First-principles data

[transition-state theory on rev-vdW-DF2//r²SCAN+rVV10] Si0.5Ge0.5(100), with OH on each dimer's Si and H on its Ge, on alternate sides of the row, reaction O-[C3H9Si]* + Hf(NMe2)4 → O-Hf(NMe2)3* + [C3H9Si]NMe2 (Hf(NMe2)4 = tetrakis(dimethylamido)hafnium) at a full inhibitor layer of (dimethylamino)trimethylsilane (bound by SiMe3(NMe2) + H* → SiC3H9* + C2H7N; 3.3 per nm²), 1.22 nm² cell, gas at 10 Pa (remark: not checked against measurements; from a constrained structure, not a true saddle; one random arrangement of the alloy; with estimated vibrations): Arrhenius activation energy Ea with the adsorbed state as initial state, T = 250 °C = 3.40 eV, log10 of the rate constant from the adsorbed state in s⁻¹ at 250 °C = -24.0, log10 of the reaction probability per surface collision at 250 °C = -39.2
[transition-state theory on ωB97M-V//r²SCAN+rVV10] a-HfO2 (6.7 OH/nm²), reaction Hf(NMe2)4 → HfC8H24N4(H)* (in which the surface's O-H bond parts, with what it took from the surface in brackets; Hf(NMe2)4 = tetrakis(dimethylamido)hafnium) at a full inhibitor layer of 1-octanethiol (bound by OctSH + OH* → C8H17S* + H2O; 4.2 per nm²), less one molecule per cell,, surface cell area 1.19 nm², p = 10 Pa (remark: not checked against measurements; from a constrained structure, not a true saddle; one patch of a glass that a learned potential made; the top may be a constrained point on the way into the layer; with estimated vibrations): Arrhenius activation energy Ea with the adsorbed state as initial state, T = 250 °C = 0.33 eV, log10 of the rate constant from the adsorbed state in s⁻¹ at 250 °C = 6.8, log10(k_rev/s⁻¹) at 250 °C = 2.3, log10(r_fwd / s⁻¹) per site at 250 °C, reverse reaction neglected = -1.5
[transition-state theory on r²SCAN+rVV10] a-SiO2 (4.1 OH/nm²), reaction [C6H5O]* + Ru(EtCp)2 → EtCp* + [C6H5O]Ru(EtCp) (Ru(EtCp)2 = bis(ethylcyclopentadienyl)ruthenium) at a full inhibitor layer of phenol (bound by phenol + OH* → C6H5O* + H2O; 4.1 per nm²), surface cell area 1.45 nm², p = 10 Pa (remark: not checked against measurements; from a constrained structure, not a true saddle; one patch of a glass that a learned potential made; the slab has a lower form; with estimated vibrations): Arrhenius activation energy Ea with the adsorbed state as initial state, T = 250 °C = 5.71 eV, base-10 logarithm of the Arrhenius A factor for reaction from the adsorbed precursor state in s⁻¹ at 250 °C = 11.1, log10 of the rate constant from the adsorbed state in s⁻¹ at 250 °C = -43.9, log10 of the reaction probability per surface collision at 250 °C = -54.4
[transition-state theory on rev-vdW-DF2//r²SCAN+rVV10] amorphous Al2O3 with 7.2 OH per nm², carrying the product of O-H* + MoCp2H2 → O-MoH2(C5H5)* + CpH, reaction MoH2(C5H5)* + H2 → MoH3* + CpH, surface cell area 1.11 nm², p = 10 Pa (remark: not checked against measurements; a lower path may exist; a spin crossing wasn't calculated; one patch of a glass that a learned potential made; the slab has a lower form): Arrhenius activation energy Ea with the adsorbed state as initial state, T = 250 °C = 1.33 eV, log10 of the rate constant from the adsorbed state in s⁻¹ at 250 °C = -2.9, log10(k_rev/s⁻¹) at 250 °C = 6.3, log10(r_fwd / s⁻¹) per site at 250 °C, reverse reaction neglected = -10.4
[transition-state theory on rev-vdW-DF2//r²SCAN+rVV10] amorphous Si2N2O slab bearing NH2 (1.7 nm⁻²), OH (3.4 nm⁻²) and NH (3.4 nm⁻²), reaction O-H* + RuCp2 → O-Ru(C5H5)* + CpH (RuCp2 = bis(cyclopentadienyl)ruthenium), surface cell area 1.18 nm², p = 10 Pa (remark: this method missed its lab check on sticking probabilities; its edge-sharing tetrahedra may be unusually reactive; one patch of a glass that a learned potential made; the slab has a lower form): Arrhenius activation energy Ea with the adsorbed state as initial state, T = 250 °C = 2.03 eV, log10 of the rate constant from the adsorbed state in s⁻¹ at 250 °C = -7.1, log10(k_rev/s⁻¹) at 250 °C = 6.7, log10(r_fwd / s⁻¹) per site at 250 °C, reverse reaction neglected = -14.0
[transition-state theory on r²SCAN+rVV10] clean (0001) facet of Ru, reaction Hf(OiPr)4 → C12H27HfO4* + H* (by C-H scission; Hf(OiPr)4 = tetraisopropoxohafnium) at a full inhibitor layer of (dimethylamino)trimethylsilane (bound by SiMe3(NMe2) → SiC5H14N* + ½ H2; 1.9 per nm²), surface cell area 1.57 nm², p = 10 Pa (remark: not checked against measurements; an unconfirmed saddle; the inhibitors move aside, over an unknown barrier; with estimated vibrations): Arrhenius activation energy Ea with the adsorbed state as initial state, T = 250 °C = 0.60 eV, log10 of the rate constant from the adsorbed state in s⁻¹ at 250 °C = 5.6
[transition-state theory on optB88-vdW//r²SCAN+rVV10] bare cubic-phase TaN(100) with a distortion, reaction Si(nPr)(OMe)3 → C6H15O3Si* + H* (by C-H scission, on the surface's metal atoms; Si(nPr)(OMe)3 = trimethoxy(propyl)silane), surface cell area 1.54 nm², p = 10 Pa (remark: r2SCAN+rVV10 missed its lab check on sticking probabilities; a structure isn't fully relaxed; its electronic state is in doubt; the ideal slab's distortion is peculiar to this cell): Arrhenius activation energy Ea with the adsorbed state as initial state, T = 250 °C = 1.22 eV, log10 of the rate constant from the adsorbed state in s⁻¹ at 250 °C = -0.1, log10(k_rev/s⁻¹) at 250 °C = -1.1, log10 of the reaction probability per surface collision at 250 °C = 0.0
[transition-state theory on rev-vdW-DF2//r²SCAN+rVV10] bare TiN(100) slab, reaction [C4H9S]* + RuCpEt(CO)2 → [C4H9S]Ru(C5H5)Et(CO)* + CO (RuCpEt(CO)2 = dicarbonyl(cyclopentadienyl)(ethyl)ruthenium) at a full inhibitor layer of butanethiol (bound by BuSH → C4H9S* + ½ H2; 5.6 per nm²), surface cell area 1.78 nm², p = 10 Pa (remark: not checked against measurements; from a constrained structure, not a true saddle; its electronic state is in doubt; the reference layer relaxed to a lower form; with estimated vibrations): Arrhenius activation energy Ea with the adsorbed state as initial state, T = 250 °C = 5.56 eV, log10 of the rate constant from the adsorbed state in s⁻¹ at 250 °C = -41.6
[transition-state theory on rev-vdW-DF2//r²SCAN+rVV10] β-Si3N4(0001) functionalized with Si-H (6.0 nm⁻²) and NH (6.0 nm⁻²), reaction N-H* + Hf(NMe2)4 → N-Hf(NMe2)3* + HNMe2 (Hf(NMe2)4 = tetrakis(dimethylamido)hafnium), surface cell area 1.50 nm², p = 10 Pa (remark: this method missed its lab check on sticking probabilities): Arrhenius activation energy Ea with the adsorbed state as initial state, T = 250 °C = 1.07 eV, log10 of the rate constant from the adsorbed state in s⁻¹ at 250 °C = -0.4, log10(k_rev/s⁻¹) at 250 °C = 12.5, log10 of the reaction probability per surface collision at 250 °C = -16.0
[transition-state theory on optB88-vdW//r²SCAN+rVV10] clean (110) facet of W, reaction MoF6 → MoF5* + F* at a full inhibitor layer of butanal (bound by butanal → C4H7O* + ½ H2; 4.0 per nm²), less one molecule per cell,, surface cell area 1.48 nm², p = 10 Pa (remark: not checked against measurements; with estimated vibrations): Arrhenius activation energy Ea with the adsorbed state as initial state, T = 400 °C = 0.06 eV, log10 of the rate constant from the adsorbed state in s⁻¹ at 400 °C = 12.8, log10(k_rev/s⁻¹) at 400 °C = 11.9, log10(r_fwd / s⁻¹) per site at 400 °C, reverse reaction neglected = 4.1
[transition-state theory on r²SCAN+rVV10] bare Rh(111), reaction MoF6 → MoF5* + F*, 0.99 nm² cell, gas at 10 Pa (remark: this method missed its lab check on sticking probabilities; r2SCAN+rVV10's magnetism here may be an artefact): Arrhenius activation energy Ea with the adsorbed state as initial state, T = 250 °C = 0.31 eV, base-10 logarithm of the Arrhenius A factor for reaction from the adsorbed precursor state in s⁻¹ at 250 °C = 11.7, log10 of the rate constant from the adsorbed state in s⁻¹ at 250 °C = 8.8, log10(k_rev/s⁻¹) at 250 °C = 10.7, log10(r_fwd / s⁻¹) per site at 250 °C, reverse reaction neglected = 4.2
[transition-state theory on rev-vdW-DF2//r²SCAN+rVV10] bare C54-TiSi2(001), reaction Hf(NMe2)4 → C8H23HfN4* + H* (by C-H scission; Hf(NMe2)4 = tetrakis(dimethylamido)hafnium) at a full inhibitor layer of (dimethylamino)trimethylsilane (bound by SiMe3(NMe2) → SiC3H9* + C2H6N*; 1.3 per nm²), 1.57 nm² cell, gas at 10 Pa (remark: not checked against measurements; the slab has a lower form; with estimated vibrations): Arrhenius activation energy Ea with the adsorbed state as initial state, T = 250 °C = 0.84 eV, log10 of the rate constant from the adsorbed state in s⁻¹ at 250 °C = -0.1, log10(k_rev/s⁻¹) at 250 °C = 10.0, log10 of the reaction probability per surface collision at 250 °C = -14.2
[transition-state theory on rev-vdW-DF2//r²SCAN+rVV10] amorphous-like RuO2 layer on Ru(0001) with 3.8 surface OH per nm² (modelling Ru's native oxide), reaction C2H3O2* + H2O → AcOH + OH* at a full inhibitor layer of acetic acid (bound by AcOH + OH* → C2H3O2* + H2O; 3.8 per nm²), surface cell area 1.57 nm², p = 10 Pa (remark: r2SCAN+rVV10 missed its lab check on layers' densities and losses; its electronic state is in doubt; one patch of a glass that a learned potential made; other bonds change too; with estimated vibrations): Arrhenius activation energy Ea with the adsorbed state as initial state, T = 250 °C = 1.40 eV, log10 of the rate constant from the adsorbed state in s⁻¹ at 250 °C = 2.6, log10 of the reaction probability per surface collision at 250 °C = -6.6
[transition-state theory on optB88-vdW//r²SCAN+rVV10] bare Cu(111), reaction Ru(EtCp)(NC4H4) → C11H12NRu* + H* (by C-H scission; Ru(EtCp)(NC4H4) = (ethylcyclopentadienyl)(pyrrolyl)ruthenium) at a full inhibitor layer of butanethiol (bound by BuSH → C4H9S* + ½ H2; 6.1 per nm²), 1.48 nm² cell, gas at 10 Pa (remark: not checked against measurements; a surface atom is drawn up, over an unknown barrier; from a constrained structure, not a true saddle; with estimated vibrations): Arrhenius activation energy Ea with the adsorbed state as initial state, T = 250 °C = 4.26 eV, log10 of the rate constant from the adsorbed state in s⁻¹ at 250 °C = -27.4, log10 of the reaction probability per surface collision at 250 °C = -41.0
[transition-state theory on r²SCAN+rVV10] amorphous MoO3 with 4.1 OH per nm² (a model of molybdenum's native oxide), reaction O-H* + HfCl4 → O-HfCl3* + HCl at a full inhibitor layer of bis(dimethylamino)dimethylsilane (bound by SiMe2(NMe2)2 + H* → SiC4H12N* + C2H7N; 2.0 per nm²), 1.46 nm² cell, gas at 10 Pa (remark: not checked against measurements; from a constrained structure, not a true saddle; one patch of a glass that a learned potential made; the products lie above the transition state; the top may be a constrained point on the way into the layer; with estimated vibrations): Arrhenius activation energy Ea with the adsorbed state as initial state, T = 250 °C = 0.41 eV, base-10 logarithm of the Arrhenius A factor for reaction from the adsorbed precursor state in s⁻¹ at 250 °C = 13.1, log10 of the rate constant from the adsorbed state in s⁻¹ at 250 °C = 9.2, log10 of the reaction probability per surface collision at 250 °C = -0.8
[transition-state theory on optB88-vdW//r²SCAN+rVV10] bare Co(0001), reaction Ru(EtCp)2 → C14H17Ru* + H* (by C-H scission; Ru(EtCp)2 = bis(ethylcyclopentadienyl)ruthenium) at a full inhibitor layer of acetic acid (bound by AcOH → C2H3O2* + ½ H2; 6.8 per nm²), less one molecule per cell,, 1.47 nm² cell, gas at 10 Pa (remark: not checked against measurements; with estimated vibrations): Arrhenius activation energy Ea with the adsorbed state as initial state, T = 250 °C = 1.14 eV, log10 of the rate constant from the adsorbed state in s⁻¹ at 250 °C = 2.1